First-principles data

When the (101) surface of tetragonal Mo5Si3 in I4/mcm (ending in Mo over Si) is calculated with r2SCAN, the tensile surface stress τ averaged over in-plane directions is 2.2 N/m.
When a disordered solid solution of Ti<sub>3</sub>Al<sub>0.5</sub>Ge<sub>0.5</sub>C<sub>2</sub> in P6<sub>3</sub>/mmc is calculated with r2SCAN, the V/N is 12.4 Å³/atom.
We ran r²SCAN+rVV10 on the (001) surface of C10H14CdN4O4 in P-1 (ending in H over H and H) and found that its change in distance of the outermost H atoms from the slab midplane on relaxation is -0.01 angstrom.
When Ga on Ca's site in CaGa2O4 in P21/c (site 4e at 0.46 0.24 0.15) is calculated with r²SCAN with HSE06 band edges (remark: further charges may be stable), the emission FWHM at 300 K for hole capture in charge state -1 is 0.68 eV.
When the (1 0 0) rock-salt ScP surface (ScP termination above ScP) is calculated with r2SCAN, the specific surface energy is 0.84 J m⁻².
We ran r2SCAN on the (0001) Ti<sub>2</sub>Co<sub>3</sub>Ga surface in P-3m1 (Ga termination above Co and, on the other side, Co termination above Ti) and found that its mean specific surface energy is 2.71 J m⁻² and its average of the principal surface stresses (mean of both faces, tension positive) is 1.0 N/m.
When a defect pair of a Ta atom occupying a Hf lattice site and a La atom occupying a Hf lattice site in polar orthorhombic HfO<sub>2</sub> in Pca2<sub>1</sub> is calculated with HSE06 (remark: the host may rearrange around La_Hf–Ta_Hf(+2)), the (2+/+) CTL above the VBM is 0.46 eV and the (2+/+) CTL below the CBM is 5.62 eV.
When the (0 1 0) double perovskite Sr<sub>2</sub>CaMoO<sub>6</sub> surface (O termination above O and Sr, from the bulk band edges) is calculated with r2SCAN, the ionisation energy is 6.56 eV.
We ran r²SCAN with HSE06 band edges on a Si atom occupying a Ga lattice site in Ca<sub>6</sub>GaN<sub>5</sub> in P6<sub>3</sub>/mcm and found that its (+/0) CTL above the VBM is 1.60 eV and its (+/0) CTL below the CBM is 0.03 eV.
When Si on P's site in Sr5P8 in C2/m (site 4i at 0.45 0 0.34) is calculated with r²SCAN+rVV10 with HSE06 band edges (remark: further charges may be stable), the (+/−) CTL above the VBM is 0.24 eV and the (+/−) CTL below the CBM is 1.63 eV.
When a neutral Ga vacancy in Ti10Ga6C in P-31m (Ga-rich) is calculated with r2SCAN, the energy of formation is 3.08 eV.
We ran r²SCAN with HSE06 band edges on a Mn atom occupying a Ca lattice site in SrCa<sub>4</sub>O<sub>5</sub> in C2/m (lattice site 4i, frac. coords [0.4, 0, 0.6]) and found that its (2+/+) CTL above the VBM is 1.67 eV, its (2+/+) CTL below the CBM is 3.49 eV, its (+/0) CTL above the VBM is 2.33 eV and its (+/0) CTL below the CBM is 2.83 eV.